DFT results

compound & space group & method & remark & result \\
\hline
CsKIBr & R3m & r2SCAN shifted to the HSE06 gap+SOC & - & refractive index at 589 nm (E ⊥ c) 1.71; refractive index nc at 589 nm 1.72 \\
SrCd3O4 & Cmmm, #65 & DFT-HSE06 & - & calculated bandgap energy 1.43 eV \\
Na4FeIn3O8 & R-3m, #166 & r2SCAN+U & - & conduction-band effective mass 0.78 mₑ \\
TbPdGe2 & Immm, #71 & DFT-r2SCAN & - & K0 111 GPa \\
Ag3Sc(AsO4)2 & C2/m, #12 & DFT-r2SCAN & - & effective mass of electrons at an angle of 11° to the crystallographic c axis 0.35 mₑ; electron mass in a direction 11° away from the perpendicular to the b–c plane 0.38 mₑ; me* along b 0.49 mₑ \\
Zn2P2S7 & C2, #5 & DFT-r2SCAN & - & elastic tensor component C44 15.9 GPa; elastic tensor component C55 16.5 GPa; elastic tensor component C66 27.6 GPa; elastic tensor component C15 -7.1 GPa; elastic tensor component C25 7.5 GPa; elastic tensor component C35 16.6 GPa \\
CsLaCdSe3 & Cmcm, #63 & r2SCAN+rVV10 & - & avg. Bader charge (Cs) 0.81 e; avg. Bader charge (La) 1.85 e; avg. Bader charge (Cd) 0.65 e; avg. Bader charge (Se) -1.10 e \\
Ca3La3Pd4 & Amm2, #38 & DFT-r2SCAN & - & plasma energy 2.13 eV; r.m.s. Fermi speed 2.42 ×10⁵ m/s; bulk resistivity × electron mean free path 29.2 ×10⁻¹⁶ Ω m²; minimum plasma energy ħω_p 1.90 eV; ħω_p (max) 2.38 eV; ρλ along the most favorable axis 24.4 ×10⁻¹⁶ Ω m² \\
Ca2MoO5 & C2, #5 & r2SCAN shifted to the HSE06 gap & - & long-wavelength refractive index 1.96; clamped-ion dielectric permittivity ε(∞) 3.84; n at 589 nm 2.01; optical birefringence (λ → ∞) 0.141; optical birefringence at 589 nm 0.164; Abbe coefficient 24 \\
SrScPt2Al & I-4m2, #119 & DFT-r2SCAN & - & L* (CIELAB colour) 72; color coordinate a* -1; CIELAB b* 5; chroma in the CIE L*a*b* colour space 5 \\
Li4Ca2MgSi2N6 & C2/m, #12 & DFT-r2SCAN & - & K0 109 GPa \\
β-K2SO4-type K2SeO4 & - & DFT-r2SCAN & - & mean K Bader volume 19.5 Å^3; mean Se Bader volume 8.2 Å^3; mean O Bader volume 17.8 Å^3 \\
BaRh4Sn6 & I-42m, #121 & DFT-r2SCAN & metallic, and in good metals electrons carry most of the heat & bulk/shear modulus ratio 1.97; speed of longitudinal sound waves 4.55 km/s; shear wave velocity 2.50 km/s; mean sound speed 2.79 km/s; Debye characteristic temperature 296 K; minimum lattice thermal conductivity 0.68 W/(m·K) \\
LaCo2Sn2 & C2/m, #12 & DFT-r2SCAN & - & avg. Bader charge (La) 1.53 e; avg. Bader charge (Co) -0.37 e; avg. Bader charge (Sn) -0.39 e \\
Cr3PdPt12 & P4/mmm, #123 & DFT-r2SCAN & - & N(EF) 1.26 per eV per atom \\
AgPdSnS4 & Imma & DFT-r2SCAN & - & mean Ag Bader volume 22.0 Å^3; mean Pd Bader volume 15.0 Å^3; mean Sn Bader volume 15.0 Å^3; mean S Bader volume 23.4 Å^3 \\
Ca2Au5Zn5 & Pmmm, #47 & DFT-r2SCAN & - & ε2^inter(0.5 eV) 76; ε2^inter(0.75 eV) 45; ε2^inter(1 eV) 30; ε2^inter(1.25 eV) 17; ε2^inter(1.5 eV) 12; ε2^inter(2 eV) 8.4 \\
SmCoC2 & Amm2 & DFT-r2SCAN & - & avg. Bader charge (Sm) 1.75 e; avg. Bader charge (Co) 0.14 e; avg. Bader charge (C) -0.94 e \\
ZrPdAu & I4mm, #107 & DFT-r2SCAN & - & unscreened plasma energy of the conduction electrons 4.38 eV; minimum unscreened plasma energy over polarizations 4.02 eV; first (lowest) plasmon energy 11.53 eV; threshold photon energy ħω_ib for interband absorption 0.68 eV; opaque-surface solar absorptance α_sol 54 %; visible light transmission (VLT) through a 10 nm film 23 % \\
Y3FeAl3Si2 & P-62m, #189 & DFT-r2SCAN & - & logarithmic volume derivative of the magnetic moment 1.27; hydrostatic bulk modulus 92.9 GPa \\
YMn3Si2 & C2/m, #12 & DFT-r2SCAN & - & Y 4d partial density of states at the Fermi level per eV per Y atom 0.73; Mn 3d partial density of states at the Fermi level per eV per Mn atom 0.82; Si 3p partial density of states at the Fermi level per eV per Si atom 0.22 \\
La3Pt7Au2 & R-3m & DFT-r2SCAN & - & nearest-neighbour Pt–Pt distance 2.72 Å; nearest-neighbour Pt–Au distance 2.79 Å; nearest-neighbour La–Pt distance 3.12 Å; nearest-neighbour La–Au distance 3.19 Å \\
Ba2Au3Ga6 & P-62m, #189 & DFT-r2SCAN & - & enthalpy of formation -0.51 eV per atom \\
CaY4Al5 & P4/mmm & DFT-r2SCAN & - & ε2^inter(0.5 eV) 24; ε2^inter(0.75 eV) 13; ε2^inter(1 eV) 19; ε2^inter(1.25 eV) 21; ε2^inter(1.5 eV) 36; ε2^inter(2 eV) 29 \\